First-principles data

r²SCAN+rVV10 predicts that the reaction [C2H5S]* + Ru(EtCp)2 → EtCp* + [C2H5S]Ru(EtCp) (Ru(EtCp)2 = bis(ethylcyclopentadienyl)ruthenium) at a full inhibitor layer of diethyl sulfide (bound by Et2S → C2H5S* + C2H5*; 2.2 per nm²) on TiN(100) (clean surface) (simulation cell cross-section 1.78 nm²) (remark: an unconfirmed saddle) has a transition-state Bader charge of the reacting Ti atom of 1.93 e, a transition-state Bader charge of the reacting S atom of -0.52 e and a transition-state Bader charge of the reacting Ru atom of 0.72 e.